Calculated properties

| Crystal | System | Method | Remark | Result |
|---|---|---|---|---|
| H-terminated Si(100)-(2×1) with one H per dimer atom | reaction Si-H* + AlCl3 → Si-Cl* + AlHCl2 (ligand's swap with surface hydrogen), 1.18 nm² cell | r2SCAN+rVV10 | its k-points omit Γ, so the gap may be too wide | post-reaction slab LUMO (vs. vacuum, any volatile product removed) -3.78 eV |
| (0001)-oriented α-quartz (SiO$_2$) with surface fluorine at an areal density of 9.7 atoms/nm² | etch step (*O)SiF3 + *Si-F → *O-*Si + SiF4(g) (SiF4 leaving, with a neighbour's F; once the site has reacted with 1 HF), 1.44 nm² cell | HSE06-D3(BJ)//r2SCAN+rVV10 | one edge is a state of the slab's back | E$_{LUMO}$ of the reacted slab (E$_{vac}$ = 0, any gas product removed) -2.34 eV |